DFT results

Task: estimate the r2SCAN result for the neutral point defect V_Sc in orthorhombic Al2NiSc (Cmcm) (Sc-rich regime).
Answer: formation energy before relaxation 3.65 eV and ΔM_net 0.0 μB

Task: estimate the r2SCAN+rVV10 result for a random substitutional alloy of Y0.5Pb0.5Te (Fm-3m) (remark: The cell didn't keep the structure that is given, since its atoms moved up to 2.0 Å from their sites, so its values are those of a distorted form).
Answer: formation enthalpy -1.02 eV/atom

Q: What does HSE06 give for the point defect O_i in orthorhombic yttrium tungstate (Pbcn)?
A: The (2-/1-) thermodynamic transition level above the valence band edge is 4.03 eV and the (2-/1-) thermodynamic transition level below the conduction band edge is 2.12 eV.

Q: What does r2SCAN+U give for the (11-20) surface of rhombohedral FeF3 (R-3c) (ending in 2 F over F)?
A: The E_SS − E_V (filled surface states) is 1.10 eV and the isotropic part of the surface stress tensor (positive for tension) is -0.3 N/m.

Task: estimate the r2SCAN result for vacancy-mediated La diffusion on the Al sublattice in corundum alumina (-3 charge state) (remark: The lowest form has the vacancy as far from the guest as the definition allows, so they may repel, and be kept together only by the definition; this method missed its lab check).
Answer: migration energy for three-dimensional diffusion 2.70 eV

Q: What does r2SCAN give for a dilute Si impurity in D019 PtCo3 (remark: it replaces Co; with a chemical potential of -0.1 eV for the replaced atom)?
A: The heat of solution with respect to the pure elemental solute is -0.73 eV.

Task: estimate the r2SCAN result for the (11-20) surface of SiO2 (P6222) (ending in half a plane of Si over 2 O).
Answer: specific surface energy 1.00 J/m2
Experiment gives SiO2 (quartz, P3121) a surface energy of 0.76 J/m² (single crystal, (11-20) face, 298 K, double cantilever cleavage).

Q: What does r2SCAN give for a dilute Ru solute in C49 TiSi2 (Cmcm) (remark: it replaces Si; with a chemical potential of -0.05 eV for the replaced atom)?
A: The heat of solution with respect to the pure elemental solute is 0.06 eV.

Q: What does r2SCAN give for a random substitutional alloy of Ni0.5Cr0.5B (Cmcm)?
A: The average volume per atom is 8.2 Å^3/atom.

Q: What does r2SCAN give for a (011) slab of orthorhombic LiB6C (Amm2) (terminated by B over 2 B and Li)?
A: The work function φ is 4.40 eV.

Task: estimate the r2SCAN result for a (001) slab of tetragonal InScY14 (P4/mmm) (terminated by 4 Y over Y2ScIn and, on the other side, terminated by 4 Y over 4 Y and Y2ScIn).
Answer: surface energy averaged over both terminations 0.95 J/m2 and half the trace of the mean surface stress tensor (tensile positive) 0.4 N/m

Q: What does r2SCAN give for the Ge_La–Si_La complex in A-lanthanum oxide?
A: The (0/2+) thermodynamic transition level above the valence band edge is 2.25 eV and the (2-/0) thermodynamic transition level above the valence band edge is 3.83 eV.

Task: estimate the DD-RSH-CAM result for the point defect As_Al in cubic AlIn3As4 (P-43m).
Answer: luminescence band width at 300 K for capture of an electron by the defect with charge +2 0.23 eV

Task: estimate the r2SCAN result for a (10-10) slab of hexagonal pentavanadium trisilicide (P63/mcm) (terminated by Si over V).
Answer: specific surface energy 2.52 J/m2

Task: estimate the HSE06 result for a (010) slab of monoclinic C32H28CaO14PbS4 (C2/m) (terminated by 2 H over C2S, from the bulk band edges).
Answer: CBM depth below vacuum 2.25 eV

Task: estimate the r2SCAN+rVV10 result for the (01-120) surface of CdGa4Sb4S (R3m) (ending in half a plane of CdS over Ga4Sb4, from the bulk band edges).
Answer: ionization energy 4.69 eV

Task: estimate the r2SCAN result for a (101) slab of tetragonal Al8Mn4Gd (I4/mmm) (terminated by a half layer of Al over Al and Mn2Al2 and, on the other side, terminated by a half layer of Al over GdMn2Al2).
Answer: surface energy averaged over both terminations 1.59 J/m2 and half the trace of the mean surface stress tensor (tensile positive) 0.0 N/m

Q: What does r2SCAN give for the (102) surface of Cu2BeSiS4 (I-42m) (ending in Cu2BeSiS4 over Cu2BeSiS4)?
A: The specific surface energy is 0.59 J/m2.

Task: estimate the r2SCAN with HSE06 band edges result for the point defect F_Se in hexagonal Cs3B6H12Se4Br (P63mc) (Wyck. 6c, x/a = 0.23, y/b = 0.77, z/c = 0.6).
Answer: zero-phonon line for electron capture in charge state 0 3.16 eV, reorganization energy for electron capture by the q = 0 defect 1.12 eV, mean energy of the phonons coupled to electron capture by a center of charge 0 89 meV, classical energy barrier to non-radiative electron capture by the defect in charge state 0 0.93 eV, emission peak energy for radiative electron capture in charge state 0 2.04 eV and luminescence band width at 300 K for capture of an electron by the defect with charge 0 0.77 eV

Q: What does HSE06 give for the (111) surface of CaMnF6 (Fm-3m) (ending in half a plane of Ca over 3 F, from the bulk band edges)?
A: The CBM depth below vacuum is 5.04 eV.

Task: estimate the r2SCAN with HSE06 band edges result for the point defect Sb_Ge in cubic In6PtGe2O9 (Fm-3m).
Answer: full width at half maximum of the emission band at 300 K for hole capture at charge -1 0.48 eV

Q: What does r2SCAN+rVV10 with HSE06 band edges give for the point defect Sb_In in orthorhombic Al4InSb5 (Imm2)?
A: The luminescence band width at 300 K for capture of an electron by the defect with charge +1 is 0.19 eV.

Q: What does r2SCAN give for the Sr_Hf–Zr_Hf complex in monoclinic hafnium oxide?
A: The lowest energy found relative to the nearest-neighbour configuration for defects 4.54 Å apart in charge state -2 is 0.02 eV.

Task: estimate the HSE06 result for the point defect Hf_Ge in tetragonal hafnium germanate (I41/a).
Answer: (2+/3+) thermodynamic transition level above the valence band edge 0.29 eV and (2+/3+) thermodynamic transition level below the conduction band edge 5.95 eV